Formula	Symmetry	Method	Remark	Conduction-band effective mass [mₑ]
Al4GaN3As2	P1	GGA-PBEsol	doubtful	0.29
BeCd4SSe4	No. 160	r²SCAN	-	0.13
TeSe2	No. 5	SCAN+rVV10	doubtful: it relaxed to a cell whose proportions differ from the given one's by over 8%	0.13
Mg3ZnC4N8	No. 166	mBJ	-	0.72
Cu2C2N2SeS	No. 8	GGA-PBEsol	doubtful	1.10
CsKSiH6	No. 216	LDA	-	0.45
MnPt3O8	R-3m	LDA	not the ground state; doubtful	1.29
In4TaNb3O16	No. 5	GGA-PBEsol	-	2.34